Computed values

With BEEF-vdW on rescaled rev-vdW-DF2 geometries, we obtain for subsurface interstitial H under the Rh(110) surface (1.6 H atoms/nm², most stable site 2.15 to 4.3 Å deep) an incorporation energy of H with μ_H = ½ E(H2) (gas-phase molecule, negative if exothermic) of 0.48 eV.
Calculations on Sb on Mo's site in amorphous Mo2C (mean over sites) with PBEsol on r2SCAN geometries (remark: not checked against measurements; a learned potential made the glass; only 2 sites gave a value; sites were chosen for an easy hop of the host's atom) yield a jump barrier into an adjacent molybdenum vacancy of 0.57 eV.
With HSE06 on r2SCAN geometries, we obtain for an O atom (bonded to 2 Ga and 1 Zn; 3.59 Å from the defect) at an O vacancy (charge +2; the missing O was bonded to 2 Ga and 2 Zn; nearest metals Ga at 2.1 Å, Zn at 2.2 Å, Ga at 2.4 Å, Ga at 3.5 Å and Zn at 3.5 Å) in amorphous Ga-Zn-O with Ga:Zn = 2:1 (remark: such values missed their lab check; a learned potential made the glass; includes a lasting rearrangement of the glass) a ¹⁷O quadrupolar coupling constant C_Q of 5.47 MHz.
Calculations on a surface O atom (bonded to H, and to C of the adsorbate; accepting an H bond from O, donating an H bond to O; 1.4 Å above the adsorbate-free surface's top heavy atom) beside reacted acetone (turned into C3H7O2 (with OH from the slab, on Ti)) on hydroxylated anatase TiO2 (001) facet with 4.7 singly coordinated OH groups per nm² (at a coverage of 0.78/nm²) with PBEsol ΔSCF on r2SCAN+rVV10 geometries (remark: the real surface's full reconstruction is left out; other products may be lower) yield an O 1s BE (vs. E_vac of the adsorbate-free surface, one-point calibration to experiment) of 538.31 eV and an O 1s core-level shift with respect to the substrate line of 2.62 eV.
Calculations on an O atom (bonded to 4 Zn at 1.93 to 1.99 Å) in amorphous In-Zn-O with In:Zn = 1:3 (undefected host, quenched structure no. 6) with LAK on r2SCAN geometries (remark: such values missed their lab check; a learned potential made the glass) yield a ¹⁷O quadrupolar coupling constant C_Q of -1.59 MHz.
Calculations on one V atom on free-standing monolayer 1T-TiS2 with one S vacancy in the upper face with HSE06+rVV10 on r2SCAN+rVV10 geometries (remark: the same calculation in r2SCAN+rVV10 missed its lab check) yield a transition-state energy for penetration relative to the free atom of -2.25 eV and a saddle-point energy for permeation through the sheet, relative to an adatom on the pristine sheet of 1.82 eV.
Calculations on the reaction OH* + NH3 → NH2* + H2O (surface group's replacement) on hydroxylated hexagonal La2O3(0001), with 10.0 OH per nm² (1.20 nm² cell) with RPBE//r2SCAN+rVV10 (remark: not checked against measurements) yield an adsorption energy prior to reaction, negative for binding of -0.07 eV and a reaction energy at the most stable site found, from separated reactants to separated products of 0.96 eV.
With PBE0-D3(BJ)//ωB97X-D3(BJ), we obtain for the gas-phase ligand exchange Rh(Me-amd)(CO)2 + AlCl3 → RhCl(CO)2 + Al(Me-amd)Cl2 (Me-amd: N,N'-dimethylacetamidinate) (remark: not checked against measurements) a singlet TS enthalpy at 298 K with respect to the isolated reactants (step 1 of 2) of -146.7 kJ mol⁻¹.
Calculations on a Mg–Al defect pair (MgGa–AlGa) in alpha-gallium nitride (charge 0, spin 1/2, about C1 symmetry, nucleus: Ga with 4 N at 1.91 to 1.96 Å, 1.91 Å from the atom with the most spin, the lower in isotropic coupling's size of 2 such) with r2SCAN on HSE06 geometries (remark: may not be the lowest state of this charge; not fully relaxed; the cell is far too small for this state) yield a CQ(⁶⁹Ga) of -11.9 MHz and a site spin magnetisation (Voronoi-cell integration) of -0.001 electrons.
Calculations on Ge on Ga's site with added H near the interface of SiO2 on the polar faces of GaN (3.2 Å deep in GaN, interface 1, Ga-face (0001) GaN/SiO2) with HISS (remark: one site in one model; the same calculation in HSE06 missed its lab check) yield an Et − Ev (+2/+1), GaN of 2.88 eV and an Et − Ev (+1/0), GaN of 3.82 eV.
Calculations on the gas-phase formation of NbBrF4 and HF from NbF5 and HBr by protonolysis with ωB97M-V//ωB97X-D3(BJ) yield an Eckart tunneling coefficient of the highest-lying transition state at 100 °C of 1, an Eckart tunneling coefficient of the highest-lying transition state at 200 °C of 1, an Eckart tunneling coefficient of the highest-lying transition state at 300 °C of 1 and an Eckart tunneling coefficient of the highest-lying transition state at 400 °C of 1.
With optB88-vdW//rev-vdW-DF2, we obtain for Ni(iPr-amd)2 adsorbed on Al/Ni-terminated NiAl(110) precovered with 1.8 CH3CH(CH2)CH3 per nm² (1.64 nm² cell, iPr-amd: N,N'-diisopropylacetamidinate) (remark: the same calculation in rev-vdW-DF2 missed its lab check on clean surfaces) an adsorption energy ΔE_ads (exothermic negative) of -2.28 eV and a change in adsorbate binding energy from the clean surface (positive = weakened, negative = strengthened) of 0.09 eV.
Calculations on gaseous RuH2(CO)2 (name: dicarbonyldihydridoruthenium) with binary-encounter-Bethe (BEB) theory on G0W0 levels//ωB97X-D3(BJ) (remark: not checked against measurements) yield a total electron-impact ionization cross section at 10 eV of 0.330 Å², a total electron-impact ionization cross section at 12 eV of 1.06 Å², a total electron-impact ionization cross section at 15 eV of 2.52 Å², a total electron-impact ionization cross section at 20 eV of 5.25 Å², a total electron-impact ionization cross section at 30 eV of 9.26 Å² and a total electron-impact ionization cross section at 50 eV of 12.6 Å².
Calculations on a Si dangling bond (backed by three C) with added OH near the interface of Al2O3 on 4H-SiC(0001) (0.9 Å into the 4H-SiC from interface 1, the Si face, (0001), of 4H-SiC against Al2O3) with HISS (remark: one site in one model; the site was built around H, so may be tight; a lower structure may be missing; the passivant also bonds to other atoms; its depth differs with its charge; not checked against measurements) yield a binding energy with respect to a gas-phase OH radical, positive when bound, with charge q = 0 before and after of 5.09 eV, a binding energy (positive if bound) relative to a free OH radical (Fermi level at the VBM of 4H-SiC) of 3.12 eV, a binding energy (positive if bound) relative to a free OH radical (Fermi level at mid-gap of 4H-SiC) of 4.96 eV and a binding energy (positive if bound) relative to a free OH radical (Fermi level at the CBM of 4H-SiC) of 4.42 eV.
Calculations on the reaction Zr(MeCp)2(CH3)* → Zr(MeCp)(CH3)* + (MeCp)* on Si-terminated ZrSi2(021) (axes c < a < b) with harmonic transition-state theory on optB88-vdW//rev-vdW-DF2 (remark: the same calculation in rev-vdW-DF2 missed its lab check on barriers; DFT didn't follow the whole path; further bonds break past the saddle) yield a log10 of the rate constant of the forward reaction in s⁻¹ at 200 °C of 4.6, a log10 of the rate constant of the forward reaction in s⁻¹ at 300 °C of 6.2, a log10 of the rate constant of the forward reaction in s⁻¹ at 400 °C of 7.3 and a log10 of the backward rate constant in site⁻¹ s⁻¹ at 300 °C and unit coverages of 2.4.
Calculations on a gain peak (mostly the O-H stretch of weakly hydrogen-bonded OH bonded to Si; the higher in wavenumber of 2 such) in the infrared difference spectrum (after less before, reacting groups only, field normal to the surface, 20 cm-1 line width) of the step O-H* + MoCl5 → O-MoCl4* + HCl on (101)-oriented alpha-cristobalite SiO2 with 4.9 Q3 Si-OH surface sites per nm² (lateral cell size 1.6 nm²) with r2SCAN+rVV10 (remark: such values missed their lab check in r2SCAN+rVV10; the product may have lower forms) yield a harmonic normal-mode frequency of 3731 cm⁻¹.
Calculations on a vacancy–Si defect pair (VO–SiGe) in rutile germania (charge +1, spin 1/2, about C2v symmetry, nucleus: Ge with 5 O at 1.83 to 1.90 Å, with the most spin, mean of 2 alike) with PBEsol on HSE06 geometries (remark: this charge is never the stable one; the isotropic part lacks core polarization) yield a ⁷³Ge isotropic HF parameter a of -206 MHz and an anisotropic ⁷³Ge hyperfine coupling constant b (A∥ = a + 2b) of -5.87 MHz.
Calculations on an O atom (bonded to 3 In and 1 Ga at 1.86 to 2.29 Å) in amorphous In-Ga-O with In:Ga = 1:1 (undefected host, quenched structure no. 8) with LAK on r2SCAN geometries (remark: such values missed their lab check; a learned potential made the glass) yield a ¹⁷O quadrupolar coupling constant C_Q of -1.88 MHz.
With RPBE//rev-vdW-DF2, we obtain for Si2Cl6 adsorbed on Co/Si-terminated CoSi(100) precovered with 2.6 Me-amd per nm² (1.56 nm² cell, Me-amd: N,N'-dimethylacetamidinate) (remark: the same calculation in rev-vdW-DF2 missed its lab check on clean surfaces; an adsorbed state may be short-lived; the clean surface's cell may differ in width) a change in adsorbate binding energy from the clean surface (positive = weakened, negative = strengthened) of 1.96 eV.
With r²SCAN, we obtain for a substitutional Cd impurity at the Si site (CdSi) in zincblende Ge0.5Si0.5 (ordered host, defect in charge state -2) a Cd–Ge distance to the 4 nearest Ge neighbors of 2.52 Å and a radial force constant kr between Cd and each of its 4 nearest Ge neighbours of 6.6 eV/Å².
Calculations on H adsorbed as a single atom on θ-CuAl2(001), Al-terminated, precovered with 6.8 I per square nanometre (simulation cell of 1.46 nm² in the surface plane) with rev-vdW-DF2 (remark: the surface itself rearranges) yield a q_ads (Bader) of -0.90 e, an adsorption-induced work function change of -0.05 eV and a wavenumber of the stiffest harmonic adsorbate mode of 1145 cm⁻¹.
Calculations on a near-interface V_Si-H defect at SiO2 on the polar faces of 4H-SiC (0.7 Å inside 4H-SiC from interface 1, SiO2/4H-SiC on the (0001) Si face) with r²SCAN (remark: one site in one model; not checked against measurements) yield a binding energy of H (positive for bound) referenced to the H interstitial 7.0 Å deep in 4H-SiC, EF at the conduction-band minimum of 4H-SiC of 3.20 eV.
With r2SCAN+rVV10, we obtain for tetragonal P42/nmc ZrO2 co-doped with Al on 3.12% of cation sites and Cl on 1.56% of anion sites (no applied stress, one SQS realization with cell contents Zr31AlO63Cl) a mean qB(Al) of 2.57 e, a mean qB(Zr) of 2.69 e, a mean qB(O) of -1.35 e and a mean qB(Cl) of -0.76 e.
Calculations on Cl transfer to the surface (SiCl4* → SiCl3* + Cl*) on the Si-terminated (112) slab of tetragonal MoSi2 with a preadsorbed F layer of 14.5 atoms nm⁻² (simulation cell of 1.24 nm² in the surface plane) with harmonic transition-state theory on RPBE//rev-vdW-DF2 (remark: the layer has a lower arrangement that the search missed; the saddle has no imaginary mode on a rigid slab; the surface itself rearranges; may include a further rebuilding of the surface; the saddle is mainly another motion than the bond's breaking; may be too fast, as any rise to the separated fragments isn't counted) yield a base-10 logarithm of the reaction probability per incident gas molecule at 300 °C, if not blocked by the layer of -43.5.